DFT results

Ta2Zn3Al3 (Pmmm) was studied in DFT (r2SCAN), where its DOS near EF (about ±0.2 eV) equals 0.290 states/eV per atom.

Within DFT (PBEsol), GaAu2Zn (P6_3/mmc) (at 7.5 GPa) is found to have an average volume per atom of 16.4 A^3/atom.

SnSiTe3 (P-31m) (+0.75% biaxial strain in the (0001) plane) was studied in r2SCAN+rVV10, where its unit cell dimension a equals 7.168 Å, its unit-cell edge length c equals 7.159 Å, its mass per unit volume equals 5.522 g/cc, its mean distance to the closest neighbouring atom equals 2.595 Å, its d_min(Si–first shell) equals 2.324 Å and its longest Si bond length in the first coordination shell equals 2.519 Å.

Within DFT (r2SCAN), ZrHf4Co (P4/mmm) (on the lattice of ZrTi4Co) is found to have a DOS near EF (about ±0.2 eV) of 0.818 states/eV per atom.

Within DFT (r2SCAN), AlGa2P2As (Pmm2) is found to have an E_f of -0.56 eV/atom.

Within DFT (PBEsol), CrMo2Zr2C5 (R3m) (+1% uniaxial strain along [0001]) is found to have a net magnetic moment μ of 0.18 μB/atom.

BaKAs (F-43m) (on the lattice of KBaSb) was studied in DFT (r2SCAN), where its Poisson's ratio (Voigt–Reuss–Hill average) equals 0.206, its speed of sound (longitudinal, polycrystalline) equals 2.738 km s⁻¹, its isotropic aggregate VS equals 1.665 km s⁻¹ and its elastic Debye temperature θD equals 152.1 K.

Within hybrid DFT (HSE06), cubic perovskite thallium manganese fluoride (+2% uniaxial strain along [001]) is found to have a calculated energy gap of 4.24 eV.